Calculated properties

Ni5GaAl2 [Cmmm] by G₀W₀@r2SCAN → G0W0 quasiparticle lifetime of electrons 2 eV above the Fermi level 5.8 fs, electron λ_inel (2 eV, G₀W₀) 6.3 nm, electron λ_inel (5 eV, G₀W₀) 2.1 nm, G0W0 quasiparticle lifetime of holes 2 eV below the Fermi level 3.6 fs, inelastic scattering length of holes at 2 eV in the G0W0 approximation 0.4 nm